Calculated properties

With LDA+U, we obtain for monoclinic NbO₁₀Ta₂V (Pm) (remark: doubtful: the cell and its end members may not have kept one structure) an energy of mixing from TaNbO5 and TaVO5 in the Pmc21 structure of -7.229 meV/atom.